{"compound": "Ga4NP2As", "space_group": "Pmm2", "method": "mBEEF", "average volume per atom [Å³ per atom]": 18.3}
{"compound": "InAl3As4", "space_group": "Pc", "method": "HSE06", "average volume per atom [Å³ per atom]": 24.1}
{"compound": "Ti7Sb", "space_group": "I4/mmm, tetragonal", "method": "PET-MAD-S 1.6 (machine-learned potential)", "average volume per atom [Å³ per atom]": 17.7}
{"compound": "Ru4IrCoSi2", "space_group": "P-4m2, tetragonal", "method": "LDA", "remark": "doubtful", "average volume per atom [Å³ per atom]": 12.8}